According to DFT-PBEsol, the band of the symmetric C-H stretch of CH3 bonded to Ga (2 modes per cell) at the reacting site after the step O-H* + GaMe3 → O-GaMe2* + CH4 on Q³ α-cristobalite SiO$_{2}$(101) surface (4.9 SiOH nm⁻²) (1.6 nm² cell) (remark: such values missed their lab check in r2SCAN+rVV10; the product may have lower forms) has a harmonic wavenumber (intensity-weighted mean) of 2961 cm-1. At the PBE0-D3(BJ) level, the gas-phase reaction [MoBr5]2 → 2 MoBr5 (remark: not checked against measurements; a ground state's spin is unsure) shows a dissociation enthalpy at 298 K of 54.7 kJ/mol and a reaction entropy at 298 K and 1 bar of 220 J/(mol K).